First-principles data

Compound; System; Theory; Remark; Result
Si-terminated MoSi2(10-11) slab (hexagonal bulk structure) with SiCl2 adsorbed; -; rev-vdW-DF2; "this method missed its lab check; some starts fell apart, so it may be short-lived"; "energy of adsorption (negative = exothermic) -2.40 eV; formation energy referenced to gas-phase HCl, SiH4 and H2 -2.60 eV"
Cl adatom on Rh(111) precovered with 11.9 Zn atoms per nm²; surface cell area 1.01 nm²; optB88-vdW//rev-vdW-DF2; "the same calculation in rev-vdW-DF2 missed its lab check on clean surfaces; the surface itself rearranges; the layer rearranges into a higher form than its reference, and a lower one may exist"; "energy of adsorption (negative = exothermic) -3.67 eV; adsorption energy penalty vs. the clean surface (positive = weaker binding) -0.15 eV"
acetic acid adsorbed on GaN(0001), with NH2 on three in four of the top Ga atoms and NH3 on the rest; intact molecule, surface coverage 0.95 nm^-2; HSE06-D3//r2SCAN+rVV10; "not checked against measurements; the slab has an unscreened polarization field; at best metastable, as a reacted form is lower in r2SCAN+rVV10"; adsorption energy, defined as E(adsorbate/surface) − E(surface) − E(free adsorbate) -0.61 eV
H2 adsorbed on the Mo(321) surface; -; RPBE//rev-vdW-DF2; the same calculation in rev-vdW-DF2 missed its lab check; energy of adsorption (negative = exothermic) -0.27 eV
Hf(NEtMe)4 adsorbed on bare monoclinic ZrO2(-111); coverage 0.75 per nm², intact; ωB97M-V//r2SCAN+rVV10; not checked against measurements; adsorption energy, defined as E(adsorbate/surface) − E(surface) − E(free adsorbate) -4.03 eV
RuO4 on the bare surface of amorphous InGaZnO4; intact molecule, surface coverage 0.86 nm^-2; rev-vdW-DF2//r2SCAN+rVV10; "not checked against measurements; one small patch, and a learned potential made the glass"; adsorption energy, defined as E(adsorbate/surface) − E(surface) − E(free adsorbate) -0.79 eV
benzaldehyde adsorbed on TiN(111), with a full layer of NH in the places of the next N; coverage 1.08 per nm², intact; vdW-DF2; "not checked against measurements; an idealized termination"; adsorption energy, defined as E(adsorbate/surface) − E(surface) − E(free adsorbate) -0.61 eV
pyrrole adsorbed on Si(100)-(2×1), with one H on each dimer atom; intact molecule, surface coverage 0.85 nm^-2; HSE06-D3//r2SCAN+rVV10; not checked against measurements; adsorption energy, defined as E(adsorbate/surface) − E(surface) − E(free adsorbate) -0.35 eV
AsMe3 adsorbed on hydroxylated α-Al2O3(0001), with 15.3 bridging OH per nm²; intact molecule, surface coverage 0.73 nm^-2; HSE06-D3//r2SCAN+rVV10; not checked against measurements; adsorption energy, defined as E(adsorbate/surface) − E(surface) − E(free adsorbate) -0.63 eV
Si3H8 adsorbed on Ni/Si-terminated NiSi(010) (axes b < a < c); -; rev-vdW-DF2; "this method missed its lab check; an adsorbate has partly split; some starts fell apart, so it may be short-lived"; "energy of adsorption (negative = exothermic) -1.67 eV; energy of formation from SiH4(g) and H2(g) -1.52 eV"
N2 on β-Si3N4(0001) with 6.0 F and 6.0 NH per nm²; intact molecule, surface coverage 0.67 nm^-2; RPBE-D3//r2SCAN+rVV10; not checked against measurements; adsorption energy, defined as E(adsorbate/surface) − E(surface) − E(free adsorbate) -0.16 eV
SiClI3/HfSi(210) adsorption system (Si-terminated surface, crystal axes chosen so that b < c < a); -; optB88-vdW//rev-vdW-DF2; "the same calculation in rev-vdW-DF2 missed its lab check; an adsorbate has partly split; a pose with a barely broken bond is lower; some starts fell apart, so it may be short-lived"; "energy of adsorption (negative = exothermic) -3.12 eV; formation energy (gas-phase reference states: HCl, SiH4, HI, H2) -5.96 eV"
HCHO* on Si-terminated NbSi2(10-12); -; rev-vdW-DF2; "this method missed its lab check; the surface itself rearranges"; "energy of adsorption (negative = exothermic) -1.91 eV; formation energy referenced to gas-phase CH4, H2O and H2 0.42 eV"
atomic O adsorbed on H-covered Ru(0001) (1 ML H in fcc sites); surface coverage 0.99 /nm²; RPBE; "not checked against measurements; at best metastable, as a reacted form is lower in r2SCAN+rVV10; a bond of the surface opens"; "adsorption energy, defined as E(adsorbate/surface) − E(surface) − E(free adsorbate) -3.49 eV; adsorption energy referenced to half a gas-phase O2 molecule -0.59 eV"
W(NtBu)2(NMe2)2 adsorbed on chlorinated monoclinic HfO2(-111), with 2.3 terminal Cl and 6.9 bridging Cl per nm²; intact molecule, surface coverage 0.57 nm^-2; rev-vdW-DF2//r2SCAN+rVV10; not checked against measurements; adsorption energy, defined as E(adsorbate/surface) − E(surface) − E(free adsorbate) -0.74 eV
adsorbed TiI4 on Si-terminated C54-TiSi2(111); -; rev-vdW-DF2; "this method missed its lab check; some starts fell apart, so it may be short-lived"; "energy of adsorption (negative = exothermic) -1.50 eV; ΔE_f (vs. Ti(s), HI(g), H2(g)) -5.99 eV"
IrH(PF3)4 adsorbed on Ir(111) precovered with 5.6 CO per nm²; 1.61 nm² cell; optB88-vdW//rev-vdW-DF2; "the same calculation in rev-vdW-DF2 missed its lab check on clean surfaces; an adsorbed state may be short-lived"; "energy of adsorption (negative = exothermic) -0.86 eV; adsorption energy penalty vs. the clean surface (positive = weaker binding) 0.03 eV"
HCl on clean InP(110); intact molecule, surface coverage 0.68 nm^-2; ωB97M-V//r2SCAN+rVV10; "the same calculation in r2SCAN+rVV10 missed its lab check; at best metastable, as a reacted form is lower in r2SCAN+rVV10"; adsorption energy, defined as E(adsorbate/surface) − E(surface) − E(free adsorbate) -0.38 eV
Fe(CO)5/α-cristobalite SiO2(101), single-silanol density 4.9 nm⁻²; intact molecule, surface coverage 0.61 nm^-2; RPBE-D3//r2SCAN+rVV10; the same calculation in r2SCAN+rVV10 missed its lab check; adsorption energy, defined as E(adsorbate/surface) − E(surface) − E(free adsorbate) -0.46 eV
HCOOH adsorbed on bare W(110); coverage 0.88 per nm², intact; vdW-DF2; the same calculation in r2SCAN+rVV10 missed its lab check; adsorption energy, defined as E(adsorbate/surface) − E(surface) − E(free adsorbate) -1.24 eV
SiHMe3 adsorbed on a free monolayer of MoS2; coverage 0.72 per nm², intact; HSE06-D3//r2SCAN+rVV10; not checked against measurements; adsorption energy, defined as E(adsorbate/surface) − E(surface) − E(free adsorbate) -0.51 eV
thiophene adsorbed on bare α-MoO3(010); coverage 0.77 per nm², intact; RPBE-D3//r2SCAN+rVV10; "not checked against measurements; the gap nearly closes, so it's sensitive to the cell and method"; adsorption energy, defined as E(adsorbate/surface) − E(surface) − E(free adsorbate) -0.32 eV
SiF2 adsorbed on hydroxylated anatase TiO2(001), with 4.7 terminal OH per nm²; coverage 0.78 per nm², intact; RPBE-D3//r2SCAN+rVV10; "not checked against measurements; the gap nearly closes, so it's sensitive to the cell and method; the real surface's reconstruction is left out; a bond of the surface opens"; adsorption energy, defined as E(adsorbate/surface) − E(surface) − E(free adsorbate) -1.93 eV
adsorbed NH3 on Ge(110):H with every surface Ge site bearing one H; intact molecule, surface coverage 0.74 nm^-2; rev-vdW-DF2//r2SCAN+rVV10; not checked against measurements; adsorption energy, defined as E(adsorbate/surface) − E(surface) − E(free adsorbate) -0.15 eV
N(CH3)3 adsorbed on the Pt(111) surface; -; RPBE//rev-vdW-DF2; the same calculation in rev-vdW-DF2 missed its lab check; "energy of adsorption (negative = exothermic) -0.16 eV; formation energy referenced to gas-phase CH4, NH3 and H2 3.01 eV"
adsorbed SiCl2I2 on Co/Si-terminated CoSi(100); -; r2SCAN+rVV10//rev-vdW-DF2; "the same calculation in rev-vdW-DF2 missed its lab check; an adsorbed state has a lower form, perhaps behind a barrier; the slab's lower magnetic state isn't used"; "energy of adsorption (negative = exothermic) -1.59 eV; formation energy (gas-phase reference states: HCl, SiH4, HI, H2) -4.58 eV"
BCl3 adsorbed on freestanding graphene; intact molecule, surface coverage 0.77 nm^-2; RPBE-D3//r2SCAN+rVV10; not checked against measurements; adsorption energy, defined as E(adsorbate/surface) − E(surface) − E(free adsorbate) -0.34 eV
TaCl5 adsorbed on a free monolayer of h-BN; coverage 0.74 per nm², intact; rev-vdW-DF2//r2SCAN+rVV10; not checked against measurements; adsorption energy, defined as E(adsorbate/surface) − E(surface) − E(free adsorbate) -0.42 eV
Al(CH3)3* on Al-terminated θ-CuAl2(001) with 8.2 Cl* per nm² already present; surface cell area 1.46 nm²; rev-vdW-DF2; "this method missed its lab check on clean surfaces; the surface itself rearranges"; energy of adsorption (negative = exothermic) -0.66 eV
WF6 on clean In0.5Ga0.5As(110); intact molecule, surface coverage 0.69 nm^-2; rev-vdW-DF2//r2SCAN+rVV10; "the same calculation in r2SCAN+rVV10 missed its lab check; the alloy is an ordered stand-in"; adsorption energy, defined as E(adsorbate/surface) − E(surface) − E(free adsorbate) -0.44 eV
adsorbed O atom on GaAs(110) with every outermost Ga capped by one OH and every outermost As by one H; surface coverage 0.74 /nm²; RPBE-D3//r2SCAN+rVV10; "not checked against measurements; the surface is metastable, as it has a lower form; at best metastable, as a reacted form is lower in r2SCAN+rVV10; a bond of the surface opens"; "adsorption energy, defined as E(adsorbate/surface) − E(surface) − E(free adsorbate) -4.16 eV; adsorption energy referenced to half a gas-phase O2 molecule -1.27 eV"
AlMe2Cl adsorbed on bare wurtzite ZnO(10-10); intact molecule, surface coverage 0.75 nm^-2; RPA+rSE@PBEsol//r2SCAN+rVV10; "not checked against measurements; counts from the monomer, though the vapour can be largely dimers; at best metastable, as a reacted form is lower in r2SCAN+rVV10"; adsorption energy, defined as E(adsorbate/surface) − E(surface) − E(free adsorbate) -2.69 eV